Crystal & Symmetry & Case & Method & Result \\
\hline
ordered Ga₀.₅Al₁.₅O₃ & R3̄ & O self-interstitial (Oᵢ) & HSE06 & (+/0) CTL above the VBM 1.45 eV; (+/0) CTL below the CBM 5.44 eV; (0/2-) CTL above the VBM 3.88 eV; (0/2-) CTL below the CBM 3.00 eV \\
MgNb₂O₄ & Pbcm & (011) surface plane, a half layer of Nb termination above 2 O, MgNb, 2 O and Nb, from the bulk band edges & r2SCAN & VBM depth below vacuum 3.81 eV \\
BaZnGeSe₄ & Ama2 & (100) surface plane, a half layer of Ba termination above Se, from the bulk band edges & r²SCAN+rVV10 & VBM depth below vacuum 4.27 eV \\
GaP & - & Mg-for-Ga substitution complexed with a vacancy on the P sublattice (Mg_Ga–V_P) & HSE06 & spin magnetic moment in the +2 charge state 0 μ_B; spin magnetic moment in the 0 charge state 0 μ_B; spin magnetic moment in the -1 charge state 1 μ_B; spin magnetic moment in the -2 charge state 0 μ_B; spin magnetic moment in the -3 charge state 1 μ_B \\